Computed values

HSE06 hybrid DFT predicts that Sr4Nb2O9 (P-1) has a calculated minimum direct band gap of 3.15 eV and a calculated E_g^SOC of 3.04 eV.

r2SCAN+rVV10 gives C12H8CaN2O6 (P21/c) an elastic shear modulus of 9.2 GPa, a Young's modulus of elasticity of 24.8 GPa, a Poisson's ratio (μ) of 0.34, a mass per unit volume of 1.86 g cm⁻³, a bulk modulus B of 22.4 GPa and a Ranganathan–Ostoja-Starzewski anisotropy index of 4.5.

r2SCAN meta-GGA predicts that SrTiPt2Zn (I-4m2) has an average Bader volume of Sr of 17.8 Å^3, an average Bader volume of Ti of 11.6 Å^3, an average Bader volume of Pt of 28.1 Å^3 and an average Bader volume of Zn of 14.8 Å^3.

r2SCAN + spin-orbit coupling gives MnPtCu4 (C2/m) a magnetocrystalline anisotropy K of 0.58 MJ/m³ and a magnetocrystalline energy of 0.28 meV per magnetic atom.

r2SCAN meta-GGA gives Cs2RbSn2F7 (C2/m) a hole mass along the b-axis of 1.6 mₑ, an effective mass of holes at 23° to the a-axis of 1.9 mₑ and a m_h* at 2° from [101] of 3.3 mₑ.

r2SCAN+rVV10 predicts that Mg3MnTe4 (Pmn21) has a largest sphere-integrated spin magnetic moment of 4.41 μ_B and a relative energy of the lowest-lying non-altermagnetic spin structure (lowest altermagnet taken as zero) of -1.1 meV per magnetic atom.

r2SCAN meta-GGA predicts that MnFeZn2 (I4/mmm) has an atomic volume of 13 Å^3/atom.

r2SCAN meta-GGA predicts that PdAg2Zn (P4/mmm) has a Pd 4d partial density of states at the Fermi level per eV per Pd atom of 0.12, an Ag 4d partial density of states at the Fermi level per eV per Ag atom of 0.026 and a Zn 3d partial density of states at the Fermi level per eV per Zn atom of 0.004.

r2SCAN+rVV10 predicts that Y3GaTe2 (Immm) has a number of 4d electrons per yttrium atom in filled states of 2.0, a band center ε_4d − E_F of occupied Y states of -2.60 eV, a number of 4s electrons per gallium atom in filled states of 1.2, a band center ε_4s − E_F of occupied Ga states of -5.93 eV, a number of 4p electrons per gallium atom in filled states of 2.6 and a band center ε_4p − E_F of occupied Ga states of -1.08 eV.

r2SCAN meta-GGA predicts that Mg3Se2S (Immm) has an average Bader charge of Mg of 1.70 e, an average Bader charge of Se of -1.68 e and an average Bader charge of S of -1.73 e.

r2SCAN meta-GGA gives La2ScIr4Si3 (P-4m2) a number of 5d electrons per iridium atom in filled states of 8.1, a band center ε_5d − E_F of occupied Ir states of -3.16 eV, a number of 3p electrons per silicon atom in filled states of 2.8 and a band center ε_3p − E_F of occupied Si states of -3.94 eV.

r2SCAN meta-GGA gives potassium neodymium double tungstate (C2/m) a C46 of 0.7 GPa.